BiY₅P₄ (I4/m) by r2SCAN+rVV10 => net magnetic moment 0.00 μB per atom
CdZrSc₂ (P4/mmm) by r2SCAN meta-GGA => net magnetic moment 0.00 μB per atom
AuPd₂Te₆ (P3̄1m) by rev-vdW-DF2 => net magnetic moment 0.00 μB per atom
M'-YTaO4 (P2/c) by r2SCAN+rVV10 => net magnetic moment 0.00 μB per atom
FeAlO3 (R-3) by r2SCAN meta-GGA => net magnetic moment 0.00 μB per atom [lab value: FeAlO3 (orthorhombic, Pna21): saturation moment per atom 0.08 μB (powder, approximate, spontaneous magnetization per Fe)]
RuTiBiO₆ (P312) by r2SCAN meta-GGA => net magnetic moment 0.00 μB per atom
KC2O2N5 (P-1) by r2SCAN meta-GGA => net magnetic moment 0.00 μB per atom
RhSbAs (P2₁/c) by r2SCAN+rVV10 => net magnetic moment 0.00 μB per atom
AgLiCl₄ (C2/c) by rev-vdW-DF2 => net magnetic moment 0.00 μB per atom
ordered Hf₀.₃₇₅Zr₀.₆₂₅N (P3̄m1) by r2SCAN meta-GGA => net magnetic moment 0.00 μB per atom
MnCr₂Mo₃B₄ (Pm) by r2SCAN meta-GGA => net magnetic moment 0.00 μB per atom
EuMoO4 (I41/a) by r2SCAN+U => net magnetic moment 1.17 μB per atom
RhFeZnO₄ (Imma) by r2SCAN+U => net magnetic moment 0.00 μB per atom
RhPrGe₃ (I4mm) by r2SCAN meta-GGA (remark: 4f moments left out) => net magnetic moment 0.00 μB per atom
Pt₅B₂ (C2/m) by r2SCAN meta-GGA => net magnetic moment 0.00 μB per atom
Nb₃O (R3̄c) by r2SCANh => net magnetic moment 0.00 μB per atom
SrGe₂ (P3̄m1) by vdW-DF-cx => net magnetic moment 0.00 μB per atom
Sc3MoN4 (I-43m) by HSEsol => net magnetic moment 0.00 μB per atom
Al₂GaFe₅ (P4/mmm) by r2SCAN meta-GGA => net magnetic moment 1.52 μB per atom
LaCsTe₂ (R3̄m) by r2SCAN+rVV10 => net magnetic moment 0.00 μB per atom
KBO₂ (R3̄c) by r2SCAN meta-GGA => net magnetic moment 0.00 μB per atom
Tl2V3O8 (P4bm) by r2SCAN+U (remark: the magnetic order is undecided) => net magnetic moment 0.08 μB per atom
Sb₃SeS₃ (P1̄) by r2SCAN+rVV10 => net magnetic moment 0.00 μB per atom
GaSm₃S₆ (Cmc2₁) by r2SCAN meta-GGA (remark: 4f moments left out) => net magnetic moment 0.00 μB per atom